Simulation summary

With DFT (r2SCAN), we obtain for β-MoB (#63) (uniaxially strained by -0.8% along [010]) a strain-induced change in total energy of 0.874 meV atom⁻¹ and a uniaxial stress (+ tensile, − compressive) of -3.532 GPa.
With LAK, we obtain for trigonal Sn3SeTe2 (#164) (uniaxially strained by +1% along [0001]) a strain-induced change in total energy of 0.477 meV atom⁻¹ and a uniaxial stress (+ tensile, − compressive) of 0.474 GPa.
With DFT (r2SCAN), we obtain for tetragonal Hf2Ti2MoIr3 (#119) (-0.5% equibiaxial strain in (001)) a strain-induced change in total energy of 1.213 meV atom⁻¹ and an average in-plane normal stress (+ tensile, − compressive) of -2.072 GPa.
Calculations on triclinic C3H5N9 (#2) (+2% equibiaxial strain in (001)) with rVV10 yield a strain-induced change in total energy of 1.052 meV atom⁻¹ and an average in-plane normal stress (+ tensile, − compressive) of 0.830 GPa.
Calculations on UFe4Si4 (I4/m) (+1.2% biaxial strain in the (001) plane) with DFT (r2SCAN) (remark: not the ground state; doubtful) yield a strain-induced change in total energy of 2.896 meV atom⁻¹ and an average in-plane normal stress (+ tensile, − compressive) of 2.594 GPa.
With DFT (r2SCAN), we obtain for orthorhombic LaTaO4 (#36) (uniaxially strained by +3% along [100]) a strain-induced change in total energy of 11.77 meV atom⁻¹ and a uniaxial stress (+ tensile, − compressive) of 9.236 GPa.
Calculations on monoclinic Al2B4As3PSb2 (#8) (uniaxially strained by -1.5% along [010]) with PET-OMat-S (machine-learned potential) yield a strain-induced change in total energy of 2.158 meV atom⁻¹ and a uniaxial stress (+ tensile, − compressive) of -2.458 GPa.
Calculations on Ni5GaP (P4/mmm) (+2% biaxial strain in the (100) plane, other dimensions held) with PET-OMAD-S (machine-learned potential) yield a strain-induced change in total energy of 11.37 meV atom⁻¹ and an average in-plane normal stress (+ tensile, − compressive) of 7.813 GPa.
With SevenNet-0 (machine-learned potential), we obtain for PdSn3 (Cmce) (-0.5% biaxial strain in the (001) plane) a strain-induced change in total energy of 0.170 meV atom⁻¹ and an average in-plane normal stress (+ tensile, − compressive) of -0.233 GPa.
Calculations on tetragonal ZrNbSi2Bi2 (#99) (uniaxial ε_[001] = +2.4%, ε⊥ = 0) with DFT (PBEsol) yield a strain-induced change in total energy of 5.957 meV atom⁻¹ and a uniaxial stress (+ tensile, − compressive) of 3.970 GPa.
With DFT (PBEsol), we obtain for tetragonal Ga2Al4P3Sb3 (#115) (biaxially strained by -3.6% in the (001) plane, cell otherwise fixed) a strain-induced change in total energy of 32.70 meV atom⁻¹ and an average in-plane normal stress (+ tensile, − compressive) of -6.378 GPa.
Calculations on orthorhombic Mg3P2O8 (#64) (+1% equibiaxial strain in (001)) with DFT (PBEsol) yield a strain-induced change in total energy of 1.159 meV atom⁻¹ and an average in-plane normal stress (+ tensile, − compressive) of 2.206 GPa.
With DFT-LDA, we obtain for Pb2SeS (P4/mmm) (-1.5% biaxial strain in the (001) plane) a strain-induced change in total energy of 6.516 meV atom⁻¹ and an average in-plane normal stress (+ tensile, − compressive) of -2.739 GPa.
Calculations on tetragonal Ti4CuAl (#123) (+0.75% equibiaxial strain in (110)) with EAM (force field) yield a strain-induced change in total energy of 0.631 meV atom⁻¹ and an average in-plane normal stress (+ tensile, − compressive) of 0.810 GPa.
With PET-MAD-S 1.6 (machine-learned potential), we obtain for rhombohedral Cd3ZnS2Te2 (#160) (+1% equibiaxial strain in (0001)) a strain-induced change in total energy of 1.524 meV atom⁻¹ and an average in-plane normal stress (+ tensile, − compressive) of 0.851 GPa.
With DFT (PBEsol), we obtain for tetragonal CoNiIn12 (#139) (+0.75% equibiaxial strain in (110)) (remark: doubtful) a strain-induced change in total energy of 0.752 meV atom⁻¹.
Calculations on monoclinic ZnCdHg3S2Te3 (#6) (+1% equibiaxial strain in (001)) with DFT (PBEsol) yield a strain-induced change in total energy of 1.356 meV atom⁻¹ and an average in-plane normal stress (+ tensile, − compressive) of 0.796 GPa.
With rigid-ion Morse (force field), we obtain for high-pressure clinoenstatite (MgSiO3) (#15) (sheared by +1.8% between the [001] and [010] axes) a strain-induced change in total energy of 0.781 meV atom⁻¹ and a shearing stress (τ) of 1.253 GPa.
Calculations on rhombohedral ordered Sn0.1875Ge0.75Si0.0625 (#160) (-0.8% equibiaxial strain in (0001)) with DFT (PBEsol) yield a strain-induced change in total energy of 1.389 meV atom⁻¹ and an average in-plane normal stress (+ tensile, − compressive) of -1.128 GPa.
With DFT (PBEsol), we obtain for tetragonal ScAl2Ga2N5 (#119) (+0.5% equibiaxial strain in (001)) a strain-induced change in total energy of 0.383 meV atom⁻¹ and an average in-plane normal stress (+ tensile, − compressive) of 1.136 GPa.
With DFT (r2SCAN), we obtain for orthorhombic CaN6 (#70) (biaxially strained by -3.6% in the (100) plane, cell otherwise fixed) a strain-induced change in total energy of 15.79 meV atom⁻¹ and an average in-plane normal stress (+ tensile, − compressive) of -5.082 GPa.
Calculations on Mo4Au3O12 (Im-3) (+2% biaxial strain in the (001) plane, other dimensions held) with PET-OMat-S (machine-learned potential) yield a strain-induced change in total energy of 11.95 meV atom⁻¹ and an average in-plane normal stress (+ tensile, − compressive) of 7.241 GPa.
Calculations on tetragonal Ni3Au2Zn3 (#115) (uniaxially strained by +0.75% along [001]) with CHGNet 0.3.0 (machine-learned potential) yield a strain-induced change in total energy of 0.101 meV atom⁻¹ and a uniaxial stress (+ tensile, − compressive) of 0.329 GPa.
With DFT (r2SCAN), we obtain for tetragonal Sr2ZrPt3Sb4 (#115) (biaxially strained by +2.4% in the (001) plane, cell otherwise fixed) (remark: doubtful) a strain-induced change in total energy of 15.49 meV atom⁻¹.